First-principles data

Calculations on Ca10(PO4)6Te (space group P-3) with DFT-r2SCAN yield a formation energy from the elements of -3.09 eV per atom.

Calculations on C4N5S3Cl3 (space group P21/m) with r²SCAN+rVV10 yield a formation energy from the elements of 0.13 eV per atom.